Q: What does HSE06-D3(BJ)//r²SCAN+rVV10 with a ωB97M-V cluster correction give for the reaction Ta-N-H* + AlMe3 → Ta-N-AlMe2* + CH4 (next cycle's ligand exchange; following N-H* + TaCl5 → N-TaCl4* + HCl and then N-TaCl4* + NH3 → N-TaCl3(NH2)* + HCl and then N-TaCl3(NH2)* + NH3 → N-TaCl2(NH2)2* + HCl and then N-TaCl2(NH2)2* + NH3 → N-TaCl(NH2)3* + HCl and then N-TaCl(NH2)3* + NH3 → N-Ta(NH2)4* + HCl; the grafted Ta is bonded to one NH of the surface) on β-Si₃N₄(0001) with NH₂ at 6.0 × 10¹⁴ cm⁻² and NH at 6.0 × 10¹⁴ cm⁻² (1.50 nm² cell) (remark: r2SCAN+rVV10 missed its lab check on barriers)?
A: The activation energy from an intermediate is 1.40 eV, the ETS relative to the separated reactants is -0.38 eV and the reverse energy barrier from the product state before desorption is 2.02 eV.

Task: estimate the DFT-HSE06 result for N on O's site in amorphous In-Ga oxide (In:Ga = 1:5) (mean over 3 sites with 1 In + 2 Ga around the defect's anion, Fermi level at the conduction band minimum, against ½N2 and ½O2) (remark: a learned potential made the glass; not checked against measurements, and a related check on crystals missed).
Answer: E_form, charge state -1 3.57 eV

Q: What does DFT-r2SCAN give for an O atom (bonded to 2 Ga and 2 Zn at 1.90 to 2.05 Å) in amorphous 2:1:2 indium-gallium-zinc oxide (defect-free, quenched sample 6) (remark: such values missed their lab check; a learned potential made the glass)?
A: The C_Q (e²qQ/h) of ¹⁷O is -2.37 MHz and the asymmetry parameter η of the electric field gradient tensor is 0.74.

Q: What does DFT-HSE06 give for an O atom (bonded to 3 Al at 1.82 to 1.90 Å; 2.4 Å from the defect's centre; 3.5 Å into the amorphous Al2O3 from the interface) at an O vacancy (charge 0; 2.8 Å into the amorphous Al2O3 from the interface) in a stack of Al₂O₃-covered, arsenic-terminated In₀.₅Ga₀.₅As(001) (remark: one small model of the interface; the alloy is an ordered stand-in)?
A: The ground-state IAO charge of O is -0.89 e.